formula, case, theory, ZPE [eV], ωe [cm⁻¹]
gaseous CdI⁻, "singlet, anion of: cadmium monoiodide", ωB97X-D3(BJ), 0.007, 105